Simulation summary

PBEsol+SOC gives CeAs5 (P21/m) a magnetic moment of 0.06 μB/atom.